ordered Ta$_{0.25}$Nb$_{0.75}$Se$_2$ (R3m) by vdW-DF3-opt2 (remark: doubtful: the cell and its end members may not have kept one structure) => energy of mixing from TaSe2 and NbSe2 in the R3m structure -1.644 meV/atom